Calculated properties

amorphous InGaZnO₄ with 6.9 OH groups/nm², surface Zn atom (bonded to 4 O, and to Cl of the adsorbate; 3.4 Å below the adsorbate-free surface's top heavy atom) beside intact adsorbed SiCl4, adsorbate coverage of 0.86 per nm²; r2SCAN ΔSCF on r2SCAN+rVV10 geometries (remark: its lab check passed, but had no case like this; one small patch, and a learned potential made the glass; the surface is metastable, as it has a lower form; at best metastable, as a reacted form is lower); zinc 2p3/2 core-electron binding energy shift (ΔCEBE) from the same level in the substrate: 0.25 eV; initial-state contribution to the Zn 2p3/2 core-level shift relative to the substrate peak: 0.11 eV; final-state contribution to the Zn 2p3/2 core-level shift relative to the substrate peak: 0.14 eV
hydroxylated wurtzite ZnO(0001), with 5.6 bridging OH per nm², surface Zn atom (bonded to 3 O, and to N of the adsorbate; 1.1 Å below the adsorbate-free surface's top heavy atom) beside the adsorbed product of the step O-H* + Hf(NMe2)4 → O-Hf(NMe2)3* + HNMe2, coverage 0.92 per nm²; PBEsol ΔSCF on r2SCAN+rVV10 geometries (remark: its lab check passed, but had no case like this; the slab has an unscreened polarization field; the slab's own field lowers the top's lines by roughly 0.2 eV against the substrate's; the product may have lower forms); zinc 2p3/2 core-electron binding energy shift (ΔCEBE) from the same level in the substrate: 0.11 eV